{"formula": "dehydrated amorphous SiO2 surface exposing strained silicon atoms and bearing 1.4 free OH groups per square nanometer", "case": "C atom (in C5HF6O2; bonded to 3 F and C; C-F 1.33 to 1.35 Å, C-C 1.52 Å) of reacted hexafluoroacetylacetone (enol) (split into C5HF6O2 (on Si) and H (on O)), adsorbate coverage of 0.69 per nm²", "xc": "r2SCAN ΔSCF on r2SCAN+rVV10 geometries", "remark": "not checked against measurements; one small patch, and a learned potential made the glass; the surface is metastable, as it has a lower form; other products may be lower", "shift in C 1s binding energy from that of C bonded to 3 F and C in hexafluoroacetylacetone vapor (1.32, 1.34, 1.35 and 1.54 Å from its non-hydrogen neighbors) [eV]": -0.30, "initial-state part of the C 1s shift (relative to C bonded to 3 F and C in gaseous Hhfac, 1.32, 1.34, 1.35 and 1.54 Å from its heavy neighbours) [eV]": 0.40, "final-state (screening) part of the C 1s shift (relative to C bonded to 3 F and C in gaseous Hhfac, 1.32, 1.34, 1.35 and 1.54 Å from its heavy neighbours) [eV]": -0.70}
{"formula": "Ru(0001), with a quarter layer of O in hcp hollows (2×2)", "case": "C atom (bonded to 3 H and C; one of 2 alike) of intact adsorbed AlMe2(OiPr), coverage 0.99 per nm²", "xc": "PBEsol ΔSCF on r2SCAN+rVV10 geometries", "remark": "not checked against measurements", "core-level C 1s binding-energy shift (relative to C bonded to 3 H and C in gaseous AlMe2(OiPr), after adding the adsorbate-free surface's work function) [eV]": -0.91}